DFT results

α-cristobalite SiO2(101) terminated by 4.9 non-geminal single silanol groups per nm², reaction O-HfCl3* + iPrOH → O-HfCl2(OiPr)* + HCl (co-reactant's ligand exchange; following O-H* + HfCl4 → O-HfCl3* + HCl; the grafted Hf is bonded to one O and one OH of the surface), 1.63 nm² simulation cell
functional: transition-state theory on HSE06-D3(BJ)//r²SCAN+rVV10
remark: r2SCAN+rVV10 missed its lab check on barriers; the products lie above the transition state
log rate (base 10, s⁻¹ per free site) with the gas at 1 Torr as the initial state, at 200 °C: 2.4
log rate (base 10, s⁻¹ per free site) with the gas at 1 Torr as the initial state, at 300 °C: 2.0
log rate (base 10, s⁻¹ per free site) with the gas at 1 Torr as the initial state, at 400 °C: 1.8
log10(k/s⁻¹) from the adsorbed state at 100 °C: 1.2
log10(k/s⁻¹) from the adsorbed state at 200 °C: 3.7
log10(k/s⁻¹) from the adsorbed state at 300 °C: 5.3

interstitial H in amorphous In-Zn-O with an In/Zn atomic ratio of 5/1, in charge state +1, bonded as H–O(Zn)(In)2 with O–Zn 2.17 Å and O–In 2.19, 2.34 Å, next O 2.55 Å from H
functional: r²SCAN
remark: a learned potential made the glass; this method's wavenumbers just missed their lab check
harmonic O-H stretching frequency: 3714 cm-1
d_O-H: 0.969 angstrom
net Bader charge of H: 0.56 e